Calculated properties

Within BEEF-vdW on rev-vdW-DF2 geometries, an ordered monolayer of C6H6O (R-OH → RO* + H*, R = phenyl, H* on a surface anion) on bare GaN(10-10) (4.06 molecules per nm², 2 per cell) (remark: this kind of calculation missed its lab check; such changes were mostly too negative) is found to have a work function shift ΔΦ on coating (vacuum-level step, excluding band bending) of -0.27 eV.
an interstitial Au impurity in hydrogenated silicon nitride dielectric (amorphous SiN:H, [H] = 20 at.%) (q = -1, midgap Fermi level, mean over the most stable site in each supercell) was studied in PBEsol on r2SCAN geometries (remark: not checked against measurements; the glass is a bond-switching model), where its insertion energy relative to bulk Au equals 1.41 eV and its E_sol (ref. free Au atom) equals -2.33 eV.
[MoO4]2- + H3PO4 = [MoO3(HPO4)]2- + H2O (aqueous) (ligand, in any protonation state: phosphate) was studied in ωB97M-V/SMD//B3LYP-D4 with no outer waters (remark: not checked against measurements, and ωB97M-V/SMD's mean absolute error on binding constants is 9.3 log units), where its log10(Keq) at T = 25 °C equals 9.4 and its standard reaction free energy ΔG° at 25 °C equals -53.5 kJ/mol.
Within rev-vdW-DF2, Al substituted for a single top-layer N atom at the (100) face of TiN (aluminum relaxes away from the ideal site) (remark: this method missed its lab check on pure metals; reference state: run without spin, though it may be magnetic) is found to have a segregation energy E_seg with respect to the same type of site at a depth of 4.3 Å (negative if this site is favoured) of -5.22 eV.
hydrogen atom adsorbed on Co/Si-terminated CoSi (100) at a CH3 precoverage of 6.8 per nm² (in-plane cell area 1.17 nm²) was studied in rev-vdW-DF2 (remark: this method missed its lab check on clean surfaces), where its ΔE_form, H2(g) reference equals -0.26 eV and its E_ads − E_ads(clean surface), positive if weaker equals -0.04 eV.
An O atom (bonded to 2 Ga and 1 Zn; 2.96 Å from the defect) at an O vacancy holding one H (charge -1; as H on metal; the missing O was bonded to 1 Ga and 2 Zn; nearest metals Ga at 1.7 Å, Zn at 2.0 Å, Zn at 2.3 Å, Zn at 2.8 Å and Ga at 3.6 Å) in amorphous Ga-Zn-O with Ga:Zn = 1:1 was studied in r2SCAN (remark: not checked against measurements; a learned potential made the glass; it may ionize in a larger cell; metals trap two of the electrons; without the cell's charged background, about 0.2 eV higher per unit of positive charge; with the core hole its sign may differ), where its initial-state O 1s core-level binding energy shift relative to the O average in the defect-free film equals 0.03 eV and its O 1s binding energy shift in the initial-state approximation, relative to the same atom without the defect equals 0.08 eV.
Within LAK on r2SCAN geometries, an O atom (bonded to 1 In and 3 Zn; 3.08 Å from the defect) at an O vacancy holding one H (charge +1; as H on metal; the missing O was bonded to 1 In and 3 Zn; nearest metals Zn at 2.0 Å, Zn at 2.1 Å, In at 2.4 Å, Zn at 2.8 Å and Zn at 3.4 Å) in amorphous In-Zn-O with In:Zn = 1:3 (remark: such values missed their lab check; a learned potential made the glass) is found to have a C_Q(¹⁷O) of 2.80 MHz.
the homogeneous gas-phase protolytic reaction between Zn(C2H5)(OH) and H2O producing Zn(OH)2 and C2H6 was studied in ωB97X-D3(BJ), where its d(Zn-C) for the reacting bond of reactant 1 equals 1.94 Å, its Mayer bond order of the reacting Zn-C bond in the first reactant equals 1.04, its Zn Hirshfeld charge (first reactant) equals 0.53 e, its length of the reacting H–O bond in the second reactant equals 0.96 Å and its MBO of the reacting H–O bond in reactant 2 equals 1.00.
An O atom (bonded to 3 In; 3.33 Å from the defect) at an O vacancy holding two H (charge 0; as two H on metals; the missing O was bonded to 1 In and 2 Ga; nearest metals Ga at 2.0 Å, Ga at 2.2 Å, In at 2.3 Å, Ga at 2.8 Å and Ga at 3.5 Å) in amorphous In-Ga-O with In:Ga = 1:2 was studied in HSE06 on r2SCAN geometries (remark: such values missed their lab check; a learned potential made the glass), where its C_Q(¹⁷O) equals 5.19 MHz.
The band of the antisymmetric Hf-O stretch of O bonded to three Hf and Mo (one mode per cell) at the reacting site after the step O-MoO2Cl* + H2O → O-MoO2(OH)* + HCl (earlier: MoO2Cl2 binds at O-H and loses Cl as HCl) on hydroxylated monoclinic HfO2(-111), with 2.3 terminal OH and 2.3 bridging OH per nm² (1.3 nm² cell) was studied in r2SCAN+rVV10 (remark: such values missed their lab check in r2SCAN+rVV10; the product may have lower forms; less sure, as it couples to atoms that were held), where its harmonic frequency equals 583 1/cm and its harmonic band position after H → D exchange equals 582 1/cm.
Within PBEsol on rescaled r2SCAN geometries, interstitial P (P_i) diffusion in rhodium monosilicide [No. 62] (resting state: P_Si + kicked-out Si) (remark: not checked against measurements; the lowest interstitial has a host atom off its site, which may take a high barrier to reach; in the undisturbed crystal it would dissolve less, bind to vacancies more strongly and perhaps move faster; one hop wasn't confirmed by a DFT saddle, so a barrier may be higher; reaching this path from the most stable site may cost more) is found to have a diffusion barrier along [010] without ZPE correction of 0.84 eV and a ZPE-corrected migration barrier in the [010] direction (ZPE from r2SCAN) of 0.83 eV.
Within PBEsol, diffusion of the Si self-interstitial along the coincidence interface of C54 TiSi2(001) with N-terminated TiN(111) (4.2° twist, 7:19 matching of 2D unit cells, -3.1% and -3.6% strain on the TiN side, axes a, b, c in order of increasing length) (remark: the same calculation in r2SCAN missed its lab check; an idealized interface) is found to have a migration energy barrier in the [110] direction of 1.19 eV, an Em in the plane, perpendicular to [110] of 1.19 eV, an excess migration barrier over bulk for the easiest direction of 1.09 eV and a migration barrier in the easiest direction minus the bulk's, plus the segregation energy of -1.06 eV.
The reaction O-H* + SiHMe(OEt)2 → O-SiHMe(OEt)* + EtOH (first ligand exchange) on α-cristobalite SiO2(101) with a single-silanol surface concentration of 4.9 × 10¹⁴ cm⁻² (in-plane supercell area of 1.63 nm²) was studied in transition-state theory on HSE06-D3(BJ)//r2SCAN+rVV10 with a CCSD(T) cluster correction (remark: r2SCAN+rVV10 missed its lab check on barriers), where its log10 k for the surface reaction of the adsorbed reactant (k in s⁻¹, 100 °C) equals -3.5, its log10 k for the surface reaction of the adsorbed reactant (k in s⁻¹, 200 °C) equals 0.0, its log10 k for the surface reaction of the adsorbed reactant (k in s⁻¹, 300 °C) equals 2.2 and its log10 k for the surface reaction of the adsorbed reactant (k in s⁻¹, 400 °C) equals 3.8.
A surface Ga atom (bonded to 5 O; 1.8 Å below the adsorbate-free surface's top heavy atom) beside reacted WF6 (split into F5W (on Ga and O) and F (on Ga)) on clean β-Ga2O3(010) surface (at a coverage of 0.73/nm²) was studied in r2SCAN on r2SCAN+rVV10 geometries (remark: the surface is metastable, as it has a lower form; other products may be lower), where its net Bader charge of the gallium atom in the ground state equals 1.96 e and its Bader charge on Ga in the core-hole state, including the charge of the hole equals 2.35 e.
Within optB88-vdW//rev-vdW-DF2, O2* → 2 O* on O-precovered Rh(211) (7.5 O/nm²) (in-plane cell area 1.07 nm²) (remark: the same calculation in rev-vdW-DF2 missed its lab check on clean surfaces' barriers; the layer rearranges into a higher form than its reference, and a lower one may exist; no saddle, as the path falls straight to the products) is found to have a highest energy on the proposed pathway, referenced to products adsorbed on separate slabs of 1.43 eV.
the first transition state in the aqueous cleavage of the Si-F bond of Si(OH)3-F by OH⁻ (1 further explicit water, etchant at 1 mol/L, associative path; at this point: Si-O forms and H transfer) was studied in B3LYP-D4/C-PCM, where its Si(central)–F(leaving) bond length equals 1.632 Å, its unsigned wavenumber of the imaginary mode equals 160 1/cm, its incipient Si–O bond length equals 2.513 Å and its angle between the incoming and leaving groups at the reaction center equals 173 deg.